DFT results

PbScO₂F (#11) / SevenNet-0 (machine-learned potential) / volume per atom 16.5 Å^3/atom
MgCdPb₂Sb₄ (#82) / GGA-PBEsol / ΔHf 0.07 eV per atom
NiAlP (#216) / LDA / lowest zone-centre optic mode frequency (negative when imaginary) 266.3 1/cm
Ba₂GeO₄ (#139) / r²SCAN / calculated bandgap 3.07 eV
Sc₂C (#164), +1% (0001) biaxial strain, out-of-plane dimension fixed / r²SCAN / lowest zone-centre optic mode frequency (negative when imaginary) 200.8 1/cm
YCuZn5 (P4/mmm) / HSE / bulk modulus B 69 GPa
NaTlS₂ (#187) / HSE / ΔHf -0.49 eV per atom
SiGe (#156), +4.5% (0001) biaxial strain, out-of-plane dimension fixed / Tersoff (force field) / total energy per atom referenced to zero strain 53.01 meV atom⁻¹ / ⟨σ∥⟩ (tension positive) 8.033 GPa
AgAlSTe (#24) / r²SCAN / volume per atom 25.6 Å^3/atom
ZrMn₂ (#139), keeping the VMn₂ lattice / r²SCAN / density of states N(E) averaged over approximately EF ± 0.2 eV 0.854 states/eV per atom / avg. Fermi velocity vF 3.334 10⁵ m/s
Sc₄In₂AsTe (#65) / HSE / calculated bandgap 0.00 eV
Hf₂TiSiC₄ (#156) / GGA-PBEsol / elastic constant C13 132.3 GPa / elastic constant C33 238.9 GPa / elastic constant C44 32.37 GPa / ν (Hill average) 0.374 / longitudinal sound velocity vl (polycrystalline) 5.584 km/s / shear sound speed (polycrystalline) 2.504 km/s